DFT results

We ran PBE0@PBE on a two-dimensional crystal of ordered Hf$_{0.5}$Zr$_{0.5}$S$_3$ (space group #6) (2L) (remark: doubtful) and found that its ionization potential is 6.89 eV.
When a (010) slab of Ni$_2$V (thickness of about 7 Å, with substitution of the outermost V by Cr) is calculated with AM05, the work function is 4.14 eV.
We ran SevenNet-0 (machine-learned potential) on CdFNZn (space group #156) and found that its formation energy is -0.58 eV per atom.
We ran HSE on As substituting for Te in Mo2Se3Te (space group P3m1) (1 in 4) (remark: doubtful) and found that its net spin moment of the cell is 0.500 μB and its largest spin moment on one atom is 0.077 μB.